Computed values

compound, symmetry, system, theory, remark, result
cubic Fe15Si, #221, "neutral Si-on-Fe antisite (site 1 of 4), 32-atom cell, Fe-rich", r2SCAN, -, E_f 0.04 eV
rhombohedral Sr3SiN3, #148, -, PBEsol, -, formation enthalpy -0.96 eV per atom
Ca2Au4AgAl3, P-4m2, "neutral Au vacancy (site 1 of 3), 30-atom cell, from the pure elements", BEEF-vdW, doubtful: it includes the strain energy of another functional's geometry, E_f 0.84 eV
orthorhombic HfTi2AlN, #63, "(1 1 0) facet, 11.9 Å film", r2SCAN, -, average nearest-neighbor distance ⟨dNN⟩ 2.210 angstrom; film thickness t from the outermost nuclear positions 10.70 angstrom; shortest interatomic distance 1.921 angstrom
CdHgSe2, P1, "Al substituting for Hg (site 1 of 2), 1 in 8", r2SCAN, -, substitution energy E_sub -1.15 eV
YRhPt, Imma, "neutral Rh vacancy, 36-atom cell", HSE06, -, DOS within ~0.4 eV of EF 0.590 states/eV per atom
tetragonal Ti5Se4, #87, "Ti-site Ce (12-fold site), 1 in 15", optB88-vdW, -, DOS within ~0.4 eV of EF 0.745 states/eV per atom
triclinic HfZrTiS2Se4, #2, -, r2SCAN+D3(BJ), -, cell volume per atom 23.3 Å³ per atom
ErAgW2O8, C2/m, "Mo substituting for W (4-fold site), 1 in 4", TASK, doubtful, computed largest energy gap near the Fermi level 2.136 eV; computed gap between the highest occupied and lowest unoccupied levels 2.136 eV
SnGeSi4, P3m1, "neutral Si vacancy (site 7 of 8), 36-atom cell, from the pure elements", PET-OMat-S (machine-learned potential), -, E_f 1.06 eV
monoclinic ordered Cs0.5K1.5AuSb, #6, -, PBEsol, -, computed largest energy gap near the Fermi level 0.844 eV; computed gap between the highest occupied and lowest unoccupied levels 0.844 eV
Ca, -, "slab model of the (0001) surface, about 13 Å thick, with La for the outermost Ca", EV93, -, WF 2.61 eV
monoclinic MnCoFe6Pt2Ni6, #8, -, r2SCAN, -, DOS within ~0.4 eV of EF 0.786 states/eV per atom; spin polarization around the Fermi energy -63.50 %; max. atomic spin moment ms 3.702 Bohr magnetons; alloy formation enthalpy from the Cm parent compounds MnFe3PtNi3 and CoFe3PtNi3 -3.632 meV per atom
InPO4, I41/amd, "Sn substituting for In, 1 in 6", r2SCAN+D3(BJ)-ATM, "doubtful: the moment doesn't fit the electron count, so bands are partly filled on this k-mesh", net magnetic moment of the simulation cell (spin only) 0.778 Bohr magnetons; max. atomic spin moment ms 0.273 Bohr magnetons
monoclinic TiTa2Nb2, #12, "(1 1 0) facet, 4.3 Å film", mBEEF, -, DOS within ~0.2 eV of EF 1.351 states/eV per atom
tetragonal Ba3MgAg2, #123, "Ag-site Cu, 1 in 8", r2SCAN+SOC, -, substitution energy E_sub 0.71 eV